Fe4Co (C2/m), (100) surface, 10.4 Å film by GGA-PBE (remark: doubtful: it includes the strain energy of another functional's geometry) → specific surface energy 3.13 J/m2
AlBN2 (Cm), (010) surface, 4.0 Å film by PET-MAD-S 1.6 (machine-learned potential) → specific surface energy 2.78 J/m2
(100) Ni1 Si2 Ti1 surface (Pmn2$_{1}$), 7.6 Å film by MACE-MPA-0 (machine-learned potential) → specific surface energy 1.61 J/m2
(110) Fe2 Ni1 surface (Cmme), 4.6 Å film by r²SCAN (remark: doubtful: it includes the strain energy of another functional's geometry) → specific surface energy 2.52 J/m2
(110) N3 Nb1 Ti2 surface (I4/mmm), 8.6 Å film by PET-OMat-S (machine-learned potential) → specific surface energy 0.90 J/m2
lithium gallium diselenide (LiGaSe$_{2}$) (R3m), (11$\bar{2}$0) face, 12.2 Å film by GGA-PBE → specific surface energy 0.19 J/m2
(010) Al1 In4 P3 Sb2 surface (R3m), 8.6 Å film by r²SCAN+D4 (remark: doubtful: it includes the strain energy of another functional's geometry) → specific surface energy 0.64 J/m2
(010) Al2 Ti1 surface (Cmmm), 12.1 Å film by PW91 (remark: doubtful: it includes the strain energy of another functional's geometry) → specific surface energy 1.52 J/m2